Simulation summary

monolayer MoS2, one impact of a neutral 25 eV Ne atom, normal impact, aim point at in-plane distances of 1.44 and 1.89 Å from two outermost-layer S atoms, sample at 0 K, depths referenced to the topmost host atom, negative outward
functional: r²SCAN molecular dynamics
remark: one trajectory, not a mean
projectile depth at 0.8 fs: -2.92 Å
projectile depth at 5 fs: -2.27 Å
projectile depth at 9.3 fs: -1.62 Å
projectile depth at 13.7 fs: -0.98 Å
projectile depth at 16.6 fs: -0.59 Å
projectile depth at 18.7 fs: -0.34 Å

amorphous InGaZnO4 with no surface termination, one impact of a neutral 35 eV Ar atom, perpendicular impact on a slab at 0 K, lateral offsets of 0.86 Å from O lying 2.0 Å below the uppermost host atom and 1.02 Å from Zn lying 2.0 Å below it, depth negative above that atom
functional: r²SCAN molecular dynamics
remark: one trajectory, not a mean; a learned potential made the glass
projectile depth at 1 fs: -1.72 Å
projectile depth at 6 fs: -1.07 Å
projectile depth at 11 fs: -0.42 Å
projectile depth at 16.1 fs: 0.23 Å
projectile depth at 21.7 fs: 0.86 Å
projectile depth at 24.7 fs: 1.09 Å

monolayer WS2, one impact of a neutral 15 eV Ar atom, normally incident on a substrate at 0 K, aimed 0.1 Å off the center of the widest hollow among the outermost atoms, along a line 1.73 and 1.87 Å from two top-layer sulfur atoms, depths from the outermost substrate atom, negative on the vacuum side
functional: r²SCAN molecular dynamics
remark: one trajectory, not a mean
projectile depth at 72.1 fs: -0.83 Å
projectile depth at 86 fs: -1.50 Å
projectile depth at 96.9 fs: -2.16 Å
projectile depth at 107.2 fs: -2.81 Å

fluorinated m-HfO2(-111) slab with F coverage of 18.3 nm⁻², one impact of a neutral 50 eV Ar atom, 75° off-normal incidence, trajectory 1.62 Å from F sitting 0.6 Å above the top and 1.93 Å from F sitting 1.8 Å above the top, 0 K substrate, depths referenced to the uppermost host atom, positive downward, negative above it
functional: r²SCAN molecular dynamics
remark: one trajectory, not a mean
projectile depth at 25.9 fs: -2.94 Å
projectile depth at 30.1 fs: -2.78 Å
projectile depth at 51.8 fs: -2.31 Å
projectile depth at 70.3 fs: -2.38 Å
projectile depth at 88.8 fs: -3.13 Å
projectile depth at 113 fs: -4.34 Å

amorphous Si3N4 bearing fluorine and NH in a rearranged geometry, one impact of a neutral 25 eV H atom, polar angle 0°, aim 0.1 Å from highest Si, trajectory clearing F at 0.6 Å above the top by 0.69 Å and Si at 0.8 Å below the top by 0.10 Å, T_slab = 0 K, depth origin at the host's highest atom, positive downward
functional: r²SCAN molecular dynamics
remark: one trajectory, not a mean; a learned potential made the glass
projectile depth at 6.1 fs: 0.18 Å
projectile depth at 7.1 fs: 0.39 Å
projectile depth at 9.1 fs: 0.60 Å
projectile depth at 11.8 fs: 0.57 Å
projectile depth at 14.9 fs: -0.74 Å
projectile depth at 16.9 fs: -1.66 Å

α-cristobalite SiO2(101) with 4.9 OCH3 per nm², one impact of a neutral 25 eV Ar atom, normal incidence, trajectory passing 2.00 Å from a H atom 1.9 Å above the top and 1.51 Å from a H atom 0.6 Å above the top, slab at 0 K, depth measured down from the host's highest atom, negative above it
functional: r²SCAN molecular dynamics
remark: one trajectory, not a mean
projectile depth at 292.7 fs: 4.11 Å

Si(100)-(2×1):F with one F per dimer Si atom, one impact of a neutral 75 eV Ar atom, normally incident, offset 0.1 Å from the centre of the widest interatomic gap at the top, straight-line path 1.89 Å from one Si 1.2 Å below the top and 0.15 Å from a second Si 2.5 Å below the top, T_s = 0 K, depth positive into the host from its highest atom, negative above
functional: r²SCAN molecular dynamics
remark: the slab is thin for this impact; one trajectory, not a mean
projectile depth at 0.7 fs: -3.39 Å
projectile depth at 4.1 fs: -2.74 Å
projectile depth at 7.5 fs: -2.09 Å
projectile depth at 10.9 fs: -1.44 Å
projectile depth at 14.4 fs: -0.79 Å
projectile depth at 17.8 fs: -0.14 Å

(100) face of TiN with no adsorbed species, one impact of a neutral 50 eV Ar atom, incident at 30° from the normal, on a line that passes 0.06 Å from N at the top and 1.98 Å from Ti 0.2 Å below the top, slab at 0 K, depths below the host's highest atom, negative above it
functional: r²SCAN molecular dynamics
remark: one trajectory, not a mean
projectile depth at 26.3 fs: -0.81 Å
projectile depth at 27.5 fs: -0.71 Å
projectile depth at 62.8 fs: 0.10 Å
projectile depth at 150.7 fs: -0.87 Å
projectile depth at 193.5 fs: -2.76 Å
projectile depth at 219.7 fs: -4.05 Å

free monolayer of h-BN, one impact of a neutral 35 eV Ar atom, incident along the normal, aimed at a point 0.1 Å from the highest B atom, on a line that passes 0.10 Å from B at the top and 1.38 Å from N at the top, slab at 0 K, depths below the host's highest atom, negative above it
functional: r²SCAN molecular dynamics
remark: one trajectory, not a mean
projectile depth at 1 fs: -3.47 Å
projectile depth at 6 fs: -2.82 Å
projectile depth at 11 fs: -2.17 Å
projectile depth at 16.3 fs: -1.53 Å
projectile depth at 21.1 fs: -1.06 Å
projectile depth at 24.5 fs: -0.88 Å

bare MgO(100), one impact of a neutral 15 eV Ar atom, incident along the normal, aimed at a point 0.1 Å from the middle of the widest gap between the top atoms, on a line that passes 1.40 Å from O at the top and 1.45 Å from Mg at the top, slab at 0 K, depths below the host's highest atom, negative above it
functional: r²SCAN molecular dynamics
remark: one trajectory, not a mean
projectile depth at 1.3 fs: -3.79 Å
projectile depth at 8.9 fs: -3.14 Å
projectile depth at 16.6 fs: -2.49 Å
projectile depth at 24.4 fs: -1.84 Å
projectile depth at 33.3 fs: -1.21 Å
projectile depth at 35.6 fs: -1.09 Å

restructured form of amorphous Al2O3 with F, one impact of a neutral 15 eV Ar atom, normal incidence, aimed 0.1 Å from the highest atom (F), path passing 0.07 Å from F 1.3 Å above the top and 0.98 Å from Al at the top, slab at 0 K, depth below the host's highest atom (negative above)
functional: r²SCAN molecular dynamics
remark: one trajectory, not a mean; a learned potential made the glass
projectile depth at 1.3 fs: -4.56 Å
projectile depth at 8.9 fs: -3.91 Å
projectile depth at 16.7 fs: -3.26 Å
projectile depth at 24 fs: -2.76 Å
projectile depth at 28 fs: -2.58 Å
projectile depth at 63.1 fs: -1.95 Å

bare W(100), one impact of a neutral 25 eV He atom, incident along the normal, on a line that passes 1.45 Å from W at the top and 1.70 Å from W at the top, slab at 0 K, depths below the host's highest atom, negative above it
functional: r²SCAN molecular dynamics
remark: one trajectory, not a mean
projectile depth at 13.1 fs: 0.76 Å
projectile depth at 31.6 fs: 2.18 Å
projectile depth at 49.7 fs: 2.25 Å
projectile depth at 67.6 fs: -0.20 Å
projectile depth at 82.5 fs: -3.97 Å